Simulation summary

Compound; Theory; ΔHf [eV/atom]; measured
sinoite (Si2N2O); MACE-MPA-0 (machine-learned potential); -1.74; formation enthalpy -925 kJ/mol (sinoite, 298.15 K)